First-principles data

r2SCAN + transition-state theory predicts that amorphous InGaZnO$_{4}$ with an O vacancy, quenched at a rate of 270 K/ps (model 4 (168 atoms/cell)) (remark: a learned potential made the glass; not checked against measurements; corrected for the glass's own relaxation) has a log10 diffusion coefficient (cm²/s) of the defect with charge +2 at T = 100 °C of -25.7, a log10 diffusion coefficient (cm²/s) of the defect with charge +2 at T = 200 °C of -20.5, a log10 diffusion coefficient (cm²/s) of the defect with charge +2 at T = 300 °C of -17.2 and a log10 diffusion coefficient (cm²/s) of the defect with charge +2 at T = 400 °C of -14.8.